First-principles data

V$_3$CrSe$_8$ (space group R$\bar{3}$m), ultrathin sheet, 1 layer | HSE | calculated E$_g$ 0.0 eV
ScNbO4 (space group C2/m), (110) surface, 11.1 Å film | DFT-LDA | ionization energy 7.3 eV
Ga$_6$N$_2$PAs$_3$ (space group P1), V$_{\mathrm{Ga}}$ (q = 0) defect (site 5 of 6), 24-atom cell | HSE | density of electronic states g(E) within roughly 0.4 eV on either side of the Fermi level 0.171 states/eV per atom
Zr$_6$PdIn(100) surface (space group I4/mmm), 8.8 Å film | WC | work function 3.2 eV